Simulation summary

* Pd₇AlGe₂(100) slab (I4/mmm), 8.0 Å slab: DFT (r2SCAN) WF 4.69 eV
* AgSO₄(100) slab (I4̄), 5.9 Å slab: MS-PBEl WF 7.17 eV
* NbW₄Mo(112̄0) slab (P3m1), 9.0 Å slab: r2SCAN+SOC WF 4.72 eV
* Ti₂RuNi₂Al₅(101) slab (P4/mmm), 5.7 Å slab: DFT (r2SCAN) WF 3.90 eV
* CoSeBr (Pmmn), sheet, 2 layers: TASK WF 6.03 eV
* MgNbCo₂(110) slab (Fm3̄m), 10.6 Å slab: DFT-LDA WF 4.65 eV
* ScZr₂Rh₄Zn(112̄0) slab (R3̄m), 11.2 Å slab: r2SCAN+SOC WF 4.17 eV
* Pt(311) slab, 5.9 Å slab: HSE12s WF 6.11 eV [measured: Pt (Fm-3m): work function 5.7 eV (approximate mid-value of reported values)]